DFT results

crystal & space group & functional & net magnetic moment μ [μB/atom] \\
\hline
Ni$_{7}$Pd & R$\bar{3}$m & DFT (r2SCAN) & 0.69 \\